{"compound": "the reaction N2H4* + I* → NH2NH* + HI* on Mo(110) precovered with 5.3 I per nm²", "system": "1.12 nm² cell", "method": "RPBE//rev-vdW-DF2", "remark": "the barrier may be too high, as the path starts above the reactants' lowest state", "reverse activation barrier from the separately adsorbed products [eV]": 0.53, "difference in gas-referenced transition-state energy between the covered and clean surfaces (covered − clean) [eV]": 1.03}